Within DFT-LDA, V2Ru5Ir intermetallic (space group Amm2) is found to have an electronic density of states near the Fermi level (within about 0.4 eV) of 1.127 states/eV per atom.
A neutral Pb vacancy (VPb) (site 3 of 3) in Pb6CdTe7 (lead cadmium telluride) (space group I4/mmm) (supercell of 28 atoms) was studied in HSE06 hybrid DFT, where its calculated electronic gap between occupied and empty levels equals 0.000 eV.
Within MS0, a Br4 I2 K2 Ti1(001) slab (space group C2/m) (slab thickness = 12.5 Å) (remark: doubtful: it includes the strain energy of another functional's geometry) is found to have an E_surf of 0.1 J m-2.
Y3Ni2AuIn3 intermetallic (space group P-62m) was studied in r2SCAN meta-GGA, where its lattice parameter a equals 7.602 Å, its lattice constant c equals 3.793 Å, its D_calc equals 8.097 g/cc, its mean nearest-neighbor separation equals 2.853 Å and its minimum distance between any two atoms equals 2.776 Å.
Te replacing B (TeB) in zinc-blende boron monophosphide (1 in every 27 substituted) was studied in PET-OMat-S (machine-learned potential), where its ΔE_sub equals 6.8 eV.
A freestanding sheet of I1 Te1 V1 (space group P21/m) (1-layer-thick film) was studied in rSCAN, where its largest local spin magnetic moment μ_spin equals 2.121 Bohr magnetons.
IrCo3Ni intermetallic (space group Cm) was studied in GAM, where its net spin moment equals 1.4 μ_B/atom.
Pb substituting for Si in CaIrAl4Si2 (space group P4/mmm) (1 in 8) was studied in DFT-LDA, where its electronic density of states near the Fermi level (within about 0.4 eV) equals 0.228 states/eV per atom.
A neutral Sb-on-Au antisite in Ni3AuSb8 (space group R-3) (48-atom cell, from the pure elements) was studied in AM05 (remark: doubtful: it includes the strain energy of another functional's geometry), where its ΔE_f equals 0.5 eV.
Ca replacing La (CaLa) in Al1 B2 La1 O6 (space group R-3) (1 in every 4 substituted) was studied in r2SCAN meta-GGA, where its lattice parameter a equals 4.787 Å, its lattice constant c equals 15.79 Å, its mean distance between the dopant and its 6 nearest neighbours equals 2.432 Å and its lattice volume change on a per-atom basis equals -0.962 %.
The (110) face of V5Se4 (vanadium selenide) (space group I4/m) (slab thickness = 6.5 Å) was studied in r2SCAN meta-GGA (remark: doubtful), where its calculated E_gap equals 0.0 eV.
O5 Se1 Sn1 (space group C2/c) was studied in MACE-MPA-0 (machine-learned potential), where its bulk modulus B equals 52 GPa.